DFT results

At the r2SCAN+D4 level, CuHS (P3̄m1) shows a net magnetic moment of 0.00 μB per atom.